Computed values

Mg substituting for Hf at the 180° domain wall on (100) in ferroelectric orthorhombic (Pca2_1) Hf0.5Zr0.5O2, tetragonal mode flipped across the wall, polar layers aligned, alternating cation planes along c, charge state -2, fractional position (0, 0, 0) in the non-polar parent cell, 1 defect per 51 Å² of wall, O passing through the cation plane as the wall moves by LDA on r2SCAN+rVV10 geometries (remark: not checked against measurements; the wall slides freely from some places; uncorrected for its images' field, which can attract the wall) -> overall activation energy for the domain wall to cross the defect, easier direction 0.436 eV, ΔE_barrier for the DW to pass the defect, overall, harder direction 0.526 eV